With PBEsol ΔSCF on HSE06 geometries, we obtain for an Al atom (bonded to 3 N at 1.87 to 1.90 Å; 1.9 Å from the defect's centre; 6.2 Å into the Al0.25Ga0.75N from the interface at the N face (000-1) of GaN) at an N vacancy (charge 0; spin moment 1 μB; 6.1 Å into the Al0.25Ga0.75N from the interface at the Ga face (0001) of GaN) in a stack of Al₀.₂₅Ga₀.₇₅N coherently grown on (0001)-oriented GaN (remark: atoms' shifts narrowly missed their lab check; one small model of the interface; the alloy is an ordered stand-in; includes a move of the unpaired electrons, which photoemission may not show; the frozen core made Al's shifts 12% off in test molecules) a core-hole relaxation part of the Al 2p chemical shift with respect to the mean line inside the defect-free Al₀.₂₅Ga₀.₇₅N of -0.59 eV.